Simulation summary

| formula | case | functional | remark | O K-edge absorption onset at a cross section of 0.25 Mb [eV] | center of mass of the O K-edge XAS spectrum between 528 and 548 eV [eV] | O K-edge XANES peak energy (peak 1 of 4) [eV] | energy of the 2nd of 4 maxima in the oxygen K-edge X-ray absorption spectrum [eV] | O K-edge XAS peak energy E_peak (3rd of 4) [eV] | energy position of peak 4 of 4 in the O K-edge X-ray absorption near-edge structure [eV] |
|---|---|---|---|---|---|---|---|---|---|
| InGaZnO₄ in a low-density amorphous state at 4.75 g/cm³ | O atom (neighbours In at 2.07 Å (which has 5 O), Zn at 2.13 Å (5 O), In at 2.22 Å (5 O), In at 2.27 Å (5 O)), defect-free, quenched sample 1, 1 eV broadening, energy scale calibrated to ZnO's measured peak | r2SCAN with a full core hole | such values missed their lab check; a learned potential made the glass | 531.14 | 538.28 | 532.7 | 538.1 | 542.9 | 545.7 |